DFT results

According to r²SCAN+U, Ni₃₁Li₂O₃₂ in R-3m has an E_form of -1.25 eV/atom.
According to r2SCAN, Zr₄SiCN₄ in R3m has an E_form of -1.55 eV/atom.
At the r2SCAN level, ZnPt in I4₁/amd shows an E_form of -0.45 eV/atom.
According to HSE06, wadeite-type HfK₂Si₃O₉ has an E_form of -2.96 eV/atom.
At the r2SCAN level, NiGe₂ in Cmce shows an E_form of -0.09 eV/atom.
At the HSE06 level, BiAsO₃ in P2₁/c shows an E_form of -1.22 eV/atom.
According to r²SCAN+U, Mn₇Y₈TlO₂₄ in P-1 has an E_form of -2.94 eV/atom.
According to r2SCAN, Au3Ti8N6 in R3m has an E_form of -1.51 eV/atom.
In experiments on SnWO4 (phase not stated), the formation enthalpy is -1163 kJ/mol (298 K). At the HSE06 level, SnWO4 in P21/c shows an E_form of -1.83 eV/atom.
According to r²SCAN+rVV10, ordered Cs₀.₅K₀.₅Se in Pmc2₁ has an E_form of -1.12 eV/atom.
At the r²SCAN+rVV10 level, SnPbTe₂ in P4/mmm shows an E_form of -0.38 eV/atom.
At the r2SCAN level, CaTaAsO6 in Pna21 shows an E_form of -2.55 eV/atom.
At the r²SCAN+rVV10 level, Al₂GaAs₃ in P3m1 shows an E_form of -0.55 eV/atom.
At the r2SCAN level, ordered Hf₀.₂₅Zr₀.₇₅O₂ in P1 shows an E_form of -3.74 eV/atom.
According to HSE06, SnMgTlRbO₄ in R3c has an E_form of -1.64 eV/atom.
According to r²SCAN+rVV10, Cd₂Rb₂AsI₃ in P-4m2 has an E_form of -1.02 eV/atom.
According to r2SCAN, ZnSrSi in I4₁md has an E_form of -0.44 eV/atom.
At the r2SCAN level, Ta₁₃C₁₂Sb₂ in P-3m1 shows an E_form of -0.62 eV/atom.
At the r2SCAN level, SnCu₂BaS₄ in P3₁21 shows an E_form of -0.97 eV/atom.
According to r2SCAN, Pb2VO4 in P42/mbc has an E_form of -1.84 eV/atom.
According to r²SCAN+rVV10, Cd₂SiO₄ in R-3 has an E_form of -2.04 eV/atom.
At the r2SCAN level, IrSrO₄ in C2/c shows an E_form of -1.61 eV/atom.
At the r²SCAN+rVV10 level, SnGeF4 in Cmce shows an E_form of -2.33 eV/atom.
According to r²SCAN+U, Li3FeAl2O6 in C2/m has an E_form of -2.65 eV/atom.